Simulation summary

m-hafnium oxide, silicon dopant on a hafnium site (Si_Hf), defect charge -2, conc. 1E20 cm-3, w/o free-carrier scattering, directional avg.; PBEsol (partly with r2SCAN force constants) + T-matrix and Boltzmann transport (remark: the same calculation in r2SCAN missed its lab check on dopants that give free carriers; the defect's scattering is probably a little low; the host's anharmonic force constants fit less well than usual); κ_lat at 300 K with the defect modeled as a pure force-constant perturbation 10.4 W/(m·K)
wurtzite Al0.75Sc0.25N with P on 8.33% of the anion sites, stress-free, one quasi-random Al36Sc12P4N44 cell, uniform polarization reversal through the layered hexagonal structure; HSE06 on r2SCAN+rVV10 geometries; calculated band gap Eg (at the transition state) 2.12 eV
bilayer 3R-MoS₂ with stacking sequence AbA-BcB from bottom to top, stacking listed bottom to top, anions in uppercase, symmetric dual-gate doping, electronic temperature 300 K, fixed atomic positions; rev-vdW-DF2 (remark: not checked against measurements; rough if the carriers fill a light pocket); EF − EV at p = 3×10¹³ cm⁻² -64 meV; EF − EV at p = 1×10¹³ cm⁻² -7 meV; EF − EV at p = 0.3×10¹³ cm⁻² 33 meV; EF relative to the CBM (ns = 0.3×10¹³ cm⁻²) -84 meV; EF relative to the CBM (ns = 1×10¹³ cm⁻²) -51 meV; EF relative to the CBM (ns = 3×10¹³ cm⁻²) -18 meV
bond-switching model of amorphous SiO₂ at normal density, one H2O molecule, guest in the most stable position of one cell, its centre 2.32 Å from the nearest atom of the empty glass, nearest guest–host pair H–O at 1.85 Å; PBE0-D3(BJ) on r2SCAN+rVV10 geometries (remark: not checked against measurements; the glass is a bond-switching model); gas insertion energy E_ins (w.r.t. the free gas, negative for binding) -0.52 eV
amorphous-phase Ga₂O₃, O vacancy holding one H (charge 0; as H on metal; the missing O was bonded to 3 Ga; nearest metals Ga at 1.8 Å, Ga at 1.8 Å, Ga at 2.5 Å, Ga at 3.1 Å and Ga at 3.4 Å); HSE06 on r2SCAN geometries (remark: not checked against measurements; a learned potential made the glass; this form is never the stable one in HSE06); standard deviation of the full EPR spectrum due to In, Ga and H hyperfine splittings 110.2 mT; standard deviation σ of the entire In, Ga and H hyperfine pattern in ESR after removing the nucleus with the largest contribution 14.4 mT; PR_spin (fraction of cell, ≈180 atoms) 0.029
an N vacancy with added H near the interface of pseudomorphic Al0.25Ga0.75N on GaN(0001), 1.6 Å into the GaN from interface 1, the Ga face, (0001), of GaN against Al0.25Ga0.75N; HISS (remark: one site in one model; shallow levels aren't counted; the passivant doesn't stay bonded at the defect); thermodynamically stable charge state for EF at the GaN valence band maximum 2 e; stable charge state for the Fermi level at the GaN conduction band minimum 0.00 e
aqueous protolytic equilibrium [WO(OH)₂(H₂O)₃]²⁺ ⇄ [WO₂(OH)(H₂O)₃]⁺ + H⁺; DLPNO-CCSD(T)/CBS//B3LYP-D4 plus ωB97M-V/SMD solvation with no outer waters and a literature proton hydration energy (remark: the same calculation in ωB97M-V/SMD missed its lab check; the method's mean absolute error on like measurements is 4.4 log units); pKa (25 °C) -15.7
amorphous In-Ga-Zn oxide (In:Ga:Zn = 2:1:1), In atom (bonded to 6 O at 2.09 to 2.40 Å), defect-free, quenched sample 3; HSE06 on r2SCAN geometries (remark: such values missed their lab check, which had only other elements; a learned potential made the glass); C_Q (e²qQ/h) of ¹¹⁵In 255 MHz
zinc-blende Ge₀.₅Si₀.₅ in F-43m, calcium dopant on a silicon site (Ca_Si); r2SCAN with HSE06 band edges (remark: a charge may not be stable); charge-state transition level (-1/-2) referenced to the VBM 0.72 eV; charge-state transition level (-1/-2) under the CBM 0.37 eV
TaCl₅ + H₂O₂ → Ta(OOH)Cl₄ + HCl (gas-phase protonolysis); PBE0-D3(BJ)//ωB97X-D3(BJ) (remark: the same calculation in ωB97M-V missed its lab check on transition metals' reaction enthalpies); ΔHr(T = 298 K) -12.4 kJ mol⁻¹
fragmentation of adsorbed Si₃H₈ into SiH₃SiH₂ and SiH₃ adspecies on Si-terminated NiSi₂(111); r2SCAN+rVV10//rev-vdW-DF2 (remark: the same calculation in rev-vdW-DF2 missed its lab check); energy barrier for the surface reaction from the adsorbed initial state 0.87 eV; apparent activation energy relative to the gas-phase reactant 0.36 eV
amorphous In-Ga-Zn oxide (In:Ga:Zn = 3:2:1), O atom (bonded to 1 In and 2 Ga; 3.98 Å from the defect) at interstitial H (charge -1; as a hydroxyl; nearest metals Ga at 2.4 Å, In at 2.8 Å, In at 2.9 Å, In at 3.1 Å and Ga at 3.1 Å); LAK on r2SCAN geometries (remark: such values missed their lab check; a learned potential made the glass; metals trap two of the electrons, and in HSE06 such forms are almost never as stable as charge +1; includes a lasting rearrangement of the glass); ¹⁷O quadrupole coupling C_Q (eQV_zz/h) 5.83 MHz
beta-silicon carbide, chromium dopant on a carbon site (Cr_C), dopant-favourable growth limit, (Δμ_Cr, Δμ_C) = (-0.15, -0.27) eV with respect to the elements; r2SCAN with HSE06 band edges (remark: the defect may not keep this charge in a larger cell; an unsure finite-size correction; not checked against measurements); energy of formation for net charge +4 with the electron chemical potential at the VBM 3.56 eV
bixbyite indium oxide, aluminum interstitial (Alᵢ), 1E20 defects/cc, defect charge +3, free-carrier scattering off; HSE06 (partly with r2SCAN force constants) + T-matrix and Boltzmann transport (remark: the same calculation in r2SCAN missed its lab check on dopants that give free carriers; the defect's scattering is probably a little low); 300 K lattice thermal conductivity with phonon MFPs boundary-limited to 20 nm 2.95 W/(m·K); 300 K lattice thermal conductivity with phonon MFPs boundary-limited to 100 nm 4.21 W/(m·K); 300 K lattice thermal conductivity with phonon MFPs boundary-limited to 1000 nm 6.52 W/(m·K)
amorphous HfO₂ on an amorphous InGaZnO₄ substrate, O vacancy with added 2 F (charge 0; 0.8 Å into the amorphous HfO2 from the interface; nearest its centre are O at 0.8 Å, Hf at 1.8 Å and F at 1.8 Å) in a stack; PBEsol on HSE06 geometries (remark: atoms' shifts narrowly missed their lab check; one small model of the interface; includes a wider rearrangement of the stack; atoms move off their sites); change in initial-state In 3d binding energy caused by the defect at one atom 3.9 Å from its centre -0.10 eV; change in initial-state O 1s binding energy caused by the defect at one atom 4.1 Å from its centre -0.70 eV; change in initial-state Hf 4f binding energy caused by the defect at one atom 4.1 Å from its centre -0.44 eV; change in initial-state O 1s binding energy caused by the defect at one atom 4.2 Å from its centre -0.52 eV; change in initial-state O 1s binding energy caused by the defect at one atom 4.3 Å from its centre -0.07 eV; change in initial-state O 1s binding energy caused by the defect at one atom 5.0 Å from its centre -0.19 eV
Ru(0001) with one hcp-bound O atom per four top-layer Ru atoms (2×2 periodicity), N atom (bonded to H and 2 C, and to Ru of the surface) of intact adsorbed HNMe2, coverage = 0.99/nm2; r2SCAN+rVV10; d_N-H 1.02 angstrom; d_N-C 1.48 angstrom; distance from adsorbate N to the bonded surface Ru atom 2.29 angstrom; perpendicular height above the outermost heavy atom of the adsorbate-free substrate 1.1 angstrom